rev-vdW-DF2 predicts that the dissociation of Al(N(CH₃)₂)3I* into Al(N(CH₃)₂)3* and I* on Al-terminated θ-CuAl₂(001) (remark: this method missed its lab check) has an activation energy from the adsorbed reactant of 0.82 eV.
binary-encounter-Bethe (BEB) theory on Hartree-Fock orbitals with an ωB97M-V threshold gives gaseous Mn(EtCp)2 (name: bis(ethylcyclopentadienyl)manganese) (remark: not checked against measurements; its ionization threshold is unsure; Hartree-Fock's electronic state may differ from DFT's; a ground state's spin is unsure) a k_ion (Maxwellian electrons, kBT = 2 eV) of 2.3e-15 m³/s, a k_ion (Maxwellian electrons, kBT = 3 eV) of 1.1e-14 m³/s, a k_ion (Maxwellian electrons, kBT = 5 eV) of 5.6e-14 m³/s and a k_ion (Maxwellian electrons, kBT = 10 eV) of 2.6e-13 m³/s.
r²SCAN gives an In atom (neighbours O at 2.06, 2.10, 2.11 and 2.13 Å; nearest metal Zn at 3.21 Å; 4.26 Å from the defect) at an O vacancy (charge +1; the missing O was bonded to 1 Ga and 2 Zn; nearest metals Ga at 1.5 Å, Zn at 2.0 Å, Zn at 2.0 Å, Ga at 2.9 Å and Ga at 3.0 Å) in a-InGaZnO₄ obtained at a quenching rate of 3 K ps⁻¹ (remark: not checked against measurements; a learned potential made the glass; this method's Ga and In couplings were 30 to 70% too small in two measured radicals; the isotropic part lacks core polarization; this form is never the stable one in HSE06) an A_iso(¹¹⁵In) of 202 MHz, an A_min(¹¹⁵In) (hyperfine principal value of smallest magnitude) of 199 MHz, a ¹¹⁵In hyperfine interaction along the principal axis of second-strongest coupling of 199 MHz and a largest-magnitude principal value of the ¹¹⁵In hyperfine tensor of 207 MHz.
HSE06 on r²SCAN geometries predicts that an In atom (bonded to 5 O; to 6 O without the defect; 2.59 Å from the defect) at an O vacancy (charge 0; the missing O was bonded to 3 In and 1 Ga; nearest metals Ga at 1.7 Å, In at 2.2 Å, In at 2.5 Å, In at 2.6 Å and Zn at 3.1 Å) in amorphous 1:3:2 indium-gallium-zinc oxide (remark: such values missed their lab check, which had only other elements; a learned potential made the glass; the sign means little, as η is near 1) has a ¹¹⁵In nuclear quadrupole coupling constant (C_Q) of -76 MHz.
optB88-vdW//rev-vdW-DF2 predicts that the reaction Ru(CH2CHCH2)2(cod)(g) + 14 HCOOH(g) → Ru(s) + 28 CO(g) + 25 H2(g) (cod: 1,5-cyclooctadiene) (remark: this method missed its lab check, putting depositions too far uphill) has an electronic energy of reaction of 32.51 eV, a reaction free energy at 200 °C with each gas at 1 bar of 0.67 eV, a reaction free energy at 300 °C with each gas at 1 bar of -4.62 eV and a reaction free energy at 400 °C with each gas at 1 bar of -9.96 eV.
LDA on r²SCAN geometries gives 1/3[1̄1̄23](112̄2) slip in GaN in P6₃mc, No. 186 (between atomic planes 1.02 Å apart) (remark: not checked against measurements) an unstable stacking-fault energy, also relaxed sideways of 3344 mJ/m².
PBEsol ΔSCF on r²SCAN+rVV10 geometries predicts that a C atom (in a molecule with no bond to the surface; bonded to 2 H, O and C; one of 3 alike) of intact adsorbed (3-aminopropyl)triethoxysilane on (101) surface of α-cristobalite SiO₂ with a single-silanol density of 4.9 nm⁻² (coverage 0.61 per nm²) (remark: not checked against measurements) has a core-level C 1s binding-energy shift (relative to C bonded to 2 H, O and C in gaseous APTES) of 0.44 eV.
r²SCAN predicts that Cu on Ti's site in rutile TiO2 in P42/mnm has a r_min(Cu–O), charge state q = -1 of 1.97 Å and a Cu dopant offset from the lattice site at q = -1 of 0.00 Å.
r²SCAN + Boltzmann transport with electron-phonon scattering predicts that CsCl-type TiOs (remark: this method missed its lab check on Hall coefficients for a constant mean free path) has a normal Hall coefficient at 295 K (low field, negative for n-type conduction) of 13.3 ×10⁻¹⁰ m³/C and a Hall mobility limited by electron-phonon scattering at T = 295 K of 310 cm²/(V s).
scalar-relativistic LDA gives an isolated pair of neutral O and Pb atoms (lowest electronic state found, classical scattering by the repulsive part of the potential, by centre-of-mass energy) (remark: not checked against measurements) a momentum-transfer cross section at 100 eV of 3.29 Å², a momentum-transfer cross section at 300 eV of 2.00 Å², a momentum-transfer cross section at 1000 eV of 1.03 Å² and a momentum-transfer cross section at 3000 eV of 0.494 Å².
HSE gives a Si dangling bond (backed by one Ge, one O and one Si) near the interface of SiO2 on Si0.5Ge0.5(001) strained to Si (0.7 Å into the Si0.5Ge0.5 from interface 2) (remark: one site in one model; one charge is only metastable; this method failed its lab check on Si and SiC) an optical (vertical) defect level for charge -1 → 0, referenced to the valence band edge of Si₀.₅Ge₀.₅ of 0.25 eV, an ionic relaxation energy in charge state 0 after a vertical transition from charge state -1 of 0.61 eV and a mass-weighted atomic displacement on charge capture or emission, ΔQ (0/-1) of 4.2 amu^½ Å.
TASK gives V_N defect in the interface region of Al₂O₃ on GaN(0001) (1.5 Å into the GaN from interface 1, the Ga face, (0001), of GaN against Al2O3, at a site bonded to 4 Ga) (remark: one site in one model; one charge is only metastable; the defect moves or rebonds away from this site; includes a wider rearrangement of the stack; the same calculation in HSE06 missed its lab check) a thermodynamic charge transition level ε(+1/0) referenced to the GaN valence band maximum of 3.39 eV.
ωB97M-V//ωB97X-D3(BJ) gives the gas-phase dissociation GaCl3(NH3)⁻ (in loosely held pieces) → GaCl2(NH3)⁻ (as loosely held pieces) + Cl (remark: not checked against measurements) an energy of dissociation at 0 K of 2.91 eV.
r²SCAN predicts that B on Si's site next to a vacancy of Si in diamond cubic Si in Fd-3m (charge +1, C3v symmetry, atom: the defect's B, with 3 Si as neighbours) has a highest local vibrational mode (LVM) frequency with only this atom allowed to move of 624 cm⁻¹, a single-atom vibrational frequency along the axis of intermediate stiffness with all other atoms frozen of 624 cm⁻¹ and a single-atom vibrational frequency in the softest direction with all other atoms frozen of 368 cm⁻¹.
PBEsol ΔSCF on r²SCAN+rVV10 geometries predicts that an O atom (bonded to H and C, and to Ir of the surface; donating an H bond to O) of intact adsorbed EtOH on Ir(111), with a quarter layer of O in fcc hollows (2×2) (coverage 0.98 per nm²) (remark: not checked against measurements) has a core-level O 1s binding-energy shift (relative to O bonded to H and C in gaseous EtOH, after adding the adsorbate-free surface's work function) of -0.36 eV.
rev-vdW-DF2 predicts that the reaction Co(acac)* → Co* + acac* on Al/Co-terminated CoAl(110) (acac: acetylacetonate) (remark: this method puts whole depositions too far uphill; the program warned about an electronic state) has a reaction energy relative to isolated adsorbed species, without coadsorbate interactions of 0.01 eV.
r²SCAN+rVV10 predicts that a regular C-C bond near the interface of SiO2 on the polar faces of 4H-SiC (model 4) (1.1 Å into the 4H-SiC from interface 1, the Si face, (0001), of 4H-SiC against SiO2, total charge 0, reaction: C-C + H2O → C-OH + H-C) (remark: one path at one site in one model; not checked against measurements) has a formation energy of the initial state from the neutral site and gas-phase H₂O of -0.22 eV, an ETS relative to neutral site + H₂O(g) of 3.15 eV and an energy of the reaction-path end point relative to the neutral site and H₂O at infinite separation of 1.47 eV.
rev-vdW-DF2 predicts that AlH(Me-amd) on Co(0001) (Me-amd: N,N'-dimethylacetamidinate) has a q_Bader(ads) of 0.74 e, a ΔWF on adsorption, 0.85 nm² per adsorbate of -1.81 eV and a maximum harmonic vibrational wavenumber of the adsorbate of 3050 cm⁻¹.
PBE0-D3(BJ)//ωB97X-D3(BJ) predicts that the gas-phase dissociative ionization e⁻ + MoCp → Mo⁺ + Cp + 2 e⁻ (remark: not checked against measurements) has a 0 K thermochemical threshold energy of 9.40 eV.
r²SCAN+rVV10 gives the reaction O-H* + Zr(NMe2)4 → O-Zr(NMe2)3* + HNMe2 (first ligand exchange) on hydroxylated α-Al2O3(0001), with 15.3 bridging OH per nm² (1.37 nm² cell) (remark: not checked against measurements; includes a rearrangement after desorption) an energy needed to release the adsorbed product into the gas phase of -0.12 eV.
B2GP-PLYP-D3(BJ)//ωB97X-D3(BJ) predicts that the gas-phase dissociative electron attachment e⁻ + Sr(OH) → Sr + OH⁻ (remark: not checked against measurements) has a 0 K thermochemical threshold energy of 2.32 eV.
r²SCAN gives polar Pca2₁ Hf₀.₅Zr₀.₅O₂ containing Lu on 6.25% of cation sites together with compensating O-site vacancies on 1.56% of O sites (stress-free, one quasi-random Hf15Zr15Lu2O63 cell, uniform polarization reversal with oxygen crossing the cation planes, through Pbcm) (remark: the same calculation in r2SCAN+rVV10 missed its lab check; real films switch at far lower fields) an intrinsic switching field from the maximum slope of the energy path, forward of 18.1 MV/cm and a theoretical intrinsic coercivity from the steepest slope of the polarization-reversal path, backward of 17.0 MV/cm.
PBE0-D3(BJ)/SMD//B3LYP-D4 with no outer waters and a literature proton hydration energy gives the aqueous equilibrium [FeF(H2O)5]²⁺ ⇌ [FeF(OH)(H2O)4]⁺ + H⁺ (remark: the same calculation in ωB97M-V/SMD missed its lab check; the method's mean absolute error on like measurements is 4.1 log units) an acidity constant pK_a at 25 °C of -1.7.
r²SCAN+rVV10 gives Al(111) slab, initially bare, with Cl surface coverage of 1.2 atoms per square nanometre (0.83 nm² cell) (remark: from a provisional projection) a ⟨ICOHP⟩ of intact Al–Al back bonds, before modification, surface Al sites taking up 1 added Cl of -1.97 eV and a back-bond strength as mean ICOHP after modification, intact Al–Al bonds of surface Al bonded to 1 added Cl of -1.63 eV.